Calculated properties

1. C1 Sc2 Sn1 [R-3m], 119Sn Mössbauer resonance: DFT-r2SCAN tin isomer shift referenced to SnO2 or CaSnO3 2.22 mm/s, Sn quadrupole splitting 3.09 mm/s, V_zz(Sn) -37.3 ×10²¹ V/m², electric field gradient asymmetry η at the tin nucleus 0.00
2. Al3 Fe1 Sn2 Y3 [P-62m], 119Sn Mössbauer resonance: DFT-r2SCAN tin isomer shift referenced to SnO2 or CaSnO3 1.78 mm/s, Sn quadrupole splitting 1.01 mm/s, V_zz(Sn) -12.2 ×10²¹ V/m², electric field gradient asymmetry η at the tin nucleus 0.00
3. Co1 Rh1 Sn1 Zn1 [F-43m], 119Sn Mössbauer resonance: DFT-r2SCAN tin isomer shift referenced to SnO2 or CaSnO3 1.23 mm/s, Sn quadrupole splitting -0.01 mm/s, V_zz(Sn) 0.136 ×10²¹ V/m², electric field gradient asymmetry η at the tin nucleus 0.00
4. Nb1 Ni1 Sn1 [F-43m], 119Sn Mössbauer resonance: DFT-r2SCAN tin isomer shift referenced to SnO2 or CaSnO3 1.42 mm/s, Sn quadrupole splitting 0.00 mm/s
5. Cd2 Sc1 Sn1 [P4/mmm], 119Sn Mössbauer resonance: DFT-r2SCAN tin isomer shift referenced to SnO2 or CaSnO3 2.02 mm/s, Sn quadrupole splitting -1.79 mm/s, V_zz(Sn) 21.6 ×10²¹ V/m², electric field gradient asymmetry η at the tin nucleus 0.00
6. Br5 Cs3 I2 Sn2 [I4/mmm], 119Sn Mössbauer resonance: r²SCAN+rVV10 tin isomer shift referenced to SnO2 or CaSnO3 4.02 mm/s, Sn quadrupole splitting 0.15 mm/s, V_zz(Sn) -1.87 ×10²¹ V/m², electric field gradient asymmetry η at the tin nucleus 0.00
7. Y6Sn2SbSe3 [C2/m], 119Sn Mössbauer spectrum: r²SCAN+rVV10 tin isomer shift referenced to SnO2 or CaSnO3 1.88 mm/s, Sn quadrupole splitting -0.03 mm/s
8. P1 Sn1 Sr4 [P4/mmm], 119Sn Mössbauer resonance: DFT-r2SCAN tin isomer shift referenced to SnO2 or CaSnO3 1.79 mm/s, Sn quadrupole splitting -0.09 mm/s
9. Cu1 Sn1 Ti2 [P4/mmm], 119Sn Mössbauer resonance: DFT-r2SCAN tin isomer shift referenced to SnO2 or CaSnO3 1.56 mm/s, Sn quadrupole splitting 1.00 mm/s, V_zz(Sn) -12.0 ×10²¹ V/m², electric field gradient asymmetry η at the tin nucleus 0.00
10. Au2 Ca1 Sn1 [Fm-3m], 119Sn Mössbauer resonance: DFT-r2SCAN tin isomer shift referenced to SnO2 or CaSnO3 2.25 mm/s, Sn quadrupole splitting 0.00 mm/s
11. Hf1 Mg2 Sn1 [P4/mmm], 119Sn Mössbauer resonance: DFT-r2SCAN tin isomer shift referenced to SnO2 or CaSnO3 1.66 mm/s, Sn quadrupole splitting -1.16 mm/s, V_zz(Sn) 14.0 ×10²¹ V/m², electric field gradient asymmetry η at the tin nucleus 0.00
12. SrSnO3 (strontium stannate) [Cmcm], 119Sn Mössbauer resonance: DFT-r2SCAN tin isomer shift referenced to SnO2 or CaSnO3 0.22 mm/s, Sn quadrupole splitting -0.58 mm/s, V_zz(Sn) 6.77 ×10²¹ V/m², electric field gradient asymmetry η at the tin nucleus 0.42
13. Hf1 Mo1 Sn4 [I4/mcm], 119Sn Mössbauer resonance: DFT-r2SCAN tin isomer shift referenced to SnO2 or CaSnO3 2.00 mm/s, Sn quadrupole splitting 1.53 mm/s, V_zz(Sn) -18.0 ×10²¹ V/m², electric field gradient asymmetry η at the tin nucleus 0.35
14. U3Pt3Sn4 [I-43d], 119Sn Mössbauer spectrum: DFT-r2SCAN tin isomer shift referenced to SnO2 or CaSnO3 1.89 mm/s
15. AgCuSn2Se4 [Fmm2], 119Sn Mössbauer spectrum: r²SCAN+rVV10 tin isomer shift referenced to SnO2 or CaSnO3 2.63 mm/s, Sn quadrupole splitting 0.33 mm/s, V_zz(Sn) -3.58 ×10²¹ V/m², electric field gradient asymmetry η at the tin nucleus 0.89
16. ilmenite cadmium metastannate, 119Sn Mössbauer resonance: DFT-r2SCAN tin isomer shift referenced to SnO2 or CaSnO3 0.22 mm/s, Sn quadrupole splitting -0.32 mm/s, V_zz(Sn) 3.82 ×10²¹ V/m², electric field gradient asymmetry η at the tin nucleus 0.00